Simulation summary

crystal	space group	case	functional	calculated largest E_g near the Fermi energy [eV]	calculated HOMO-LUMO gap [eV]
ordered Si0.5Ge0.1Sn0.4	I-4m2, tetragonal	aluminum at the silicon position (site 3 of 3), substitution level 1/15	r²SCAN+D3(BJ)-ATM	0.383	0.000